HISS gives a Si dangling bond (backed by one Ge, one O and one Si) near the interface of SiO2 on Si0.5Ge0.5(001) strained to Si (0.7 Å into the Si0.5Ge0.5 from interface 2, total charge 0, reaction: Si-H + HF → Si-F + H2) (remark: one path at one site in one model; the products have a lower arrangement; not checked against measurements) a backward barrier of 1.79 eV and a total-energy change from initial to final state of -0.37 eV. RPBE//r²SCAN+rVV10 predicts that the reaction Ga(C2H5)3(g) + NH2* → NH(Ga(C2H5)2)* + C2H6(g) (exchange with a surface group; the two bonds swap partners) at a surface Al atom on otherwise hydrogen-covered AlN(0001) surface (fractional H surface coverage 0.75, Al-H at a neighbouring site, slab supercell with 1.00 nm² surface area per side) (remark: not checked against measurements; a higher saddle may lie on the way; a lower path may exist; the saddle covers only a later part of the step; the saddle covers only part of the step; the saddle may be that of another motion; the surface rearranged as it relaxed) has a reverse reaction barrier measured from an intermediate of 1.17 eV. HSE06 gives a threefold-coordinated Ga atom with one dangling bond and three As neighbours, near the interface between Al₂O₃ and In₀.₅Ga₀.₅As(110) (1.2 Å into the In0.5Ga0.5As from interface 1, the upper (110) face of In0.5Ga0.5As against Al2O3, total charge +1, reaction: Ga-H + H in a bond of the channel → bare Ga + H2) (remark: one path at one site in one model; the bonds that change differ from those named; not checked against measurements) a backward barrier of 1.26 eV. HSE06-D3(BJ)//r²SCAN+rVV10 gives the reaction Hf(NEtMe)4 → Hf(NEtMe)3* + NEtMe* (dissociative adsorption) on bare monoclinic HfO2(-111) (1.31 nm² cell) (remark: r2SCAN+rVV10 missed its lab check on barriers; a higher saddle may lie on the way; a lower path may exist; crowded by its periodic images; the saddle covers only a later part of the step; the saddle covers only part of the step) a reverse activation barrier E_a(rev) of 0.61 eV.